First-principles data

| compound | case | theory | highest single-atom vibrational wavenumber with all other atoms frozen [cm-1] | Einstein-oscillator wavenumber ν̃_E for one atom vibrating along its second-stiffest axis in an otherwise rigid lattice [cm-1] | ν̃_E (softest axis, all other atoms fixed) [cm-1] |
|---|---|---|---|---|---|
| 4H-silicon carbide | (As(Si)–S(C)) defect complex, 4H polytype, charge +1, C3v symmetry, atom: the defect's S, with 3 Si and 1 As as neighbours | r²SCAN | 424 | 422 | 348 |